Computed values

Mo$_{2}$B$_{3}$ (Cmcm) | MACE-MPA-0 (machine-learned potential) | formation energy from the elements -0.40 eV/atom
Ir$_{3}$NiAu (P2/c), superlattice, 2/2 stacking | PET-OMat-S (machine-learned potential) | formation energy from the elements 0.17 eV/atom
Ba$_{2}$Ag$_{4}$Zn$_{2}$SiGe (Pmn2$_{1}$), superlattice, 2/2 stacking | PET-OMat-S (machine-learned potential) (remark: doubtful: it relaxed to a cell whose proportions differ from the given one's by over 8%) | formation energy from the elements -0.20 eV/atom
NaCuMnTeSe (P3m1), 1 + 1 superlattice | BEEF-vdW | formation energy from the elements -0.51 eV/atom
TaZrInAl (P4mm) | PET-OMAD-S (machine-learned potential) | formation energy from the elements -0.21 eV/atom
Cs$_{2}$AuCuTeSe (Cm), superlattice, 1/1 stacking | GGA-PBEsol | formation energy from the elements -0.66 eV/atom
Cs$_{2}$PdBiSb (Amm2), superlattice, 1/1 stacking | SevenNet-0+D3(BJ) (machine-learned potential) | formation energy from the elements -0.42 eV/atom
CsRbCd2Sb2 (P4mm) | optB88-vdW | formation energy from the elements -0.45 eV/atom
YbPdPtPb (P4/mmm), 3 + 3 superlattice | MACE-MPA-0 (machine-learned potential) | formation energy from the elements -0.53 eV/atom
IrCoGe (P4/nmm) | GGA-PBEsol | formation energy from the elements -0.09 eV/atom
ZnRuPt3 (P2/c), 2 + 2 superlattice | r²SCAN | formation energy from the elements -0.08 eV/atom
HgZn$_{2}$SeTe$_{2}$ (C222) | HSE | formation energy from the elements -0.40 eV/atom